With r2SCAN+rVV10, we obtain for CrSF in Pmmn a formation energy per atom of -1.85 eV atom⁻¹.
Calculations on LaRh3B2 in No. 191 with DFT-PBEsol yield a formation energy per atom of -0.70 eV atom⁻¹.